Simulation summary

Task: estimate the DFT-HSE06 result for RbKCa2P2 [P4mm].
Answer: calculated band gap 2.3 eV

Task: estimate the DFT-r2SCAN result for ScAgZnAl [F4̄3m] (biaxially strained by +1% in the (001) plane).
Answer: lowest zone-centre optic mode frequency (negative when imaginary) 119.5 cm-1